Computed values

Formula, Symmetry, Functional, Remark, Highest phonon wavenumber at q = 0 (without LO–TO splitting) [cm⁻¹]
orthorhombic InLiK2As2, Cmce, r²SCAN+rVV10, without LO-TO splitting, 326
tetragonal Fe2Sr3O5Cl2, I4/mmm, r²SCAN+U, without LO-TO splitting, 769
tetragonal C12H36Br2P4Tc, I-42m, r²SCAN+rVV10, has imaginary modes; without LO-TO splitting, 3163
monoclinic CrTl2O4, C2/m, r²SCAN, without LO-TO splitting, 920